Computed values

Within rev-vdW-DF2, a 5-atom Zn nanocluster on the clean (101̄0) face of wurtzite-type ZnO (lowest-lying isomer found, unreacted with the support) (remark: the same calculation in r2SCAN+rVV10 missed its lab check) is found to have an energy per atom to break the cluster up completely into isolated adatoms on the surface of -0.01 eV, a reaction energy for cluster(N) → cluster(N−1) + isolated adatom, all adsorbed of 0.02 eV, a ΔE per atom relative to bulk metal of 0.33 eV and a binding energy per atom relative to free atoms (positive = bound) of 0.78 eV. Re_3 on fully CH₃-terminated Si(111) (one CH₃ on each top Si atom) (lowest-lying isomer found, unreacted with the support) was studied in DFT-PBEsol (remark: the same calculation in r2SCAN+rVV10 missed its lab check; rests on an intact structure that is metastable against reacting with the surface; a cluster changed between flat and heaped in this method; the flat form may be barely stable, or a saddle), where its energy per atom to break the cluster up completely into isolated adatoms on the surface equals 3.31 eV, its reaction energy for cluster(N) → cluster(N−1) + isolated adatom, all adsorbed equals 5.09 eV, its ΔE per atom relative to bulk metal equals 5.41 eV and its binding energy per atom relative to free atoms (positive = bound) equals 3.38 eV.